Crystal & Symmetry & Case & Theory & Result \\
\hline
trigonal CuAl$_{2}$ & P-3m1, No. 164 & uniaxial strain ∥ [1-100]: +1.5%, transverse dimensions constant & PET-MAD-S 1.6 (machine-learned potential) & lowest optical-branch frequency at the BZ center (negative for an imaginary mode) 153.6 cm-1 \\
GaAl2As3 & I-4m2 & +1% biaxial strain in the (001) plane & PBE & lowest optical-branch frequency at the BZ center (negative for an imaginary mode) 80.43 cm-1 \\
monoclinic Sn$_{2}$Ag$_{3}$Ni$_{3}$ & Pm, No. 6 & - & PET-OMat-S (machine-learned potential) & lowest optical-branch frequency at the BZ center (negative for an imaginary mode) 49.18 cm-1 \\
monoclinic CoFeB$_{2}$ & P2$_{1}$/m, No. 11 & - & PET-OMat-S (machine-learned potential) & lowest optical-branch frequency at the BZ center (negative for an imaginary mode) 191.4 cm-1 \\
elpasolite CLLC & - & - & PBEsol+D3(BJ) & lowest optical-branch frequency at the BZ center (negative for an imaginary mode) 13.75 cm-1 \\
rhombohedral NbTaLiNaO$_{6}$ & R3, No. 146 & - & SevenNet-0 (machine-learned potential) & lowest optical-branch frequency at the BZ center (negative for an imaginary mode) 116.2 cm-1 \\
rhombohedral CoPdOS & R3m, No. 160 & - & SevenNet-l3i5 (machine-learned potential) & lowest optical-branch frequency at the BZ center (negative for an imaginary mode) 69.68 cm-1 \\
rhombohedral bismuth sulfide & R-3m, No. 166 & - & PBE+D3(BJ) & lowest optical-branch frequency at the BZ center (negative for an imaginary mode) 43.23 cm-1 \\
orthorhombic AlGa$_{2}$As$_{3}$ & Imm2, No. 44 & - & GFN1-xTB (tight binding) & lowest optical-branch frequency at the BZ center (negative for an imaginary mode) 60.85 cm-1 \\
tetragonal tungsten trioxide & P4/nmm, No. 129 & - & rev-vdW-DF2 & lowest optical-branch frequency at the BZ center (negative for an imaginary mode) -137.7 cm-1 \\
trigonal AlIn$_{2}$As$_{3}$ & P-3m1, No. 164 & - & PET-OMat-S (machine-learned potential) & lowest optical-branch frequency at the BZ center (negative for an imaginary mode) -36.64 cm-1 \\
hexagonal HfSiC$_{2}$ & P6$_{3}$mc, No. 186 & - & PET-OMAD-S (machine-learned potential) & lowest optical-branch frequency at the BZ center (negative for an imaginary mode) 44.52 cm-1 \\
ThNi2 & P6/mmm & on the lattice of ThCu2 & r2SCAN & lowest optical-branch frequency at the BZ center (negative for an imaginary mode) 78.40 cm-1 \\
orthorhombic AlInGaN$_{3}$ & Imm2, No. 44 & - & PET-OMat-S (machine-learned potential) & lowest optical-branch frequency at the BZ center (negative for an imaginary mode) -149.4 cm-1 \\
orthorhombic YRbOSe & Pmm2, No. 25 & - & PBE & lowest optical-branch frequency at the BZ center (negative for an imaginary mode) 45.23 cm-1 \\
trigonal SnSrI$_{2}$ & P-3m1, No. 164 & - & SevenNet-l3i5 (machine-learned potential) & lowest optical-branch frequency at the BZ center (negative for an imaginary mode) 19.41 cm-1 \\
cubic barium stannate & Pm-3m, No. 221 & uniaxial [111] strain of -1% & rigid-ion Morse (force field) & lowest optical-branch frequency at the BZ center (negative for an imaginary mode) 139.7 cm-1 \\
MgCdZnSe3 & P3m1 & - & MACE-MPA-0 (machine-learned potential) & lowest optical-branch frequency at the BZ center (negative for an imaginary mode) 35.40 cm-1 \\
Ga$_{2}$TeSe & - & isolated sheet & PBEsol & lowest optical-branch frequency at the BZ center (negative for an imaginary mode) 47.93 cm-1 \\
trigonal Ru$_{3}$LaBa$_{2}$O$_{9}$ & P-3m1, No. 164 & - & PET-OMat-S (machine-learned potential) & lowest optical-branch frequency at the BZ center (negative for an imaginary mode) -174.6 cm-1 \\
hexagonal SnGe & P6$_{3}$mc, No. 186 & uniaxial [0001] strain of -1.2% & PBEsol & lowest optical-branch frequency at the BZ center (negative for an imaginary mode) 33.57 cm-1 \\
CaZn2Pb2 & P4/nmm & - & PET-OMAD-S (machine-learned potential) & lowest optical-branch frequency at the BZ center (negative for an imaginary mode) -40.10 cm-1 \\
dhcp aluminum & P6$_{3}$/mmc, No. 194 & - & PBE & lowest optical-branch frequency at the BZ center (negative for an imaginary mode) 80.71 cm-1 \\
trigonal TiAsCl & P3m1, No. 156 & +1% (0001) biaxial strain & LDA & lowest optical-branch frequency at the BZ center (negative for an imaginary mode) 151.4 cm-1 \\
1T-tin diselenide & P-3m1, No. 164 & - & PET-MAD-S 1.6+D3(BJ) (machine-learned potential) & lowest optical-branch frequency at the BZ center (negative for an imaginary mode) 116.9 cm-1 \\
trigonal TiPBr & P3m1, No. 156 & -1.5% equibiaxial strain in (0001), other strain components zero & PBE+D3(BJ) & lowest optical-branch frequency at the BZ center (negative for an imaginary mode) 121.3 cm-1 \\
monoclinic AlGa$_{4}$YN$_{6}$ & Cm, No. 8 & - & PBE & lowest optical-branch frequency at the BZ center (negative for an imaginary mode) 136.7 cm-1; average electronic part of the relative permittivity 5.985; n$_{avg}$ (long-wavelength limit, mean over directions) 2.446 \\
PtCu & P4/mmm & - & MEAM (force field) & lowest optical-branch frequency at the BZ center (negative for an imaginary mode) 148.5 cm-1 \\
HgZnTe2 & P3m1 & - & MACE-MPA-0 (machine-learned potential) & lowest optical-branch frequency at the BZ center (negative for an imaginary mode) 33.37 cm-1 \\
molybdenum disulfide & - & isolated sheet, isotropic in-plane strain of +1.5% & PET-MAD-S 1.6 (machine-learned potential) & lowest optical-branch frequency at the BZ center (negative for an imaginary mode) 255.5 cm-1 \\
tetragonal lutetium tantalate & P-4m2, No. 115 & - & LDA & lowest optical-branch frequency at the BZ center (negative for an imaginary mode) -144.5 cm-1 \\
orthorhombic Ge$_{3}$Si$_{5}$ & Pmm2, No. 25 & - & GFN1-xTB (tight binding) & lowest optical-branch frequency at the BZ center (negative for an imaginary mode) 70.15 cm-1 \\